We ran DFT-LDA on a neutral vacancy on the antimony sublattice (6-fold site) in Mn1 Sb4 Se7 (C2/m, no. 12) (calculated in a cell of 36 atoms) (remark: not the ground state; doubtful: the moment doesn't fit the electron count, so bands are partly filled on this k-mesh) and found that its net spin magnetic moment per cell is 12.51 μB and its maximum spin magnetic moment on a single atom is 4.279 μB.

We ran r²SCAN on nitrogen replacing oxygen (3-fold site) in Bi1 Na2 O4 Sb1 (C2, no. 5) (1 out of 16) and found that its net spin magnetic moment per cell is 1 μB and its maximum spin magnetic moment on a single atom is 0.313 μB.